PBEsol predicts that Fe2GaN3 (space group Imm2, #44) has a DOS within ~0.2 eV of E_F of 0.573 states/eV per atom.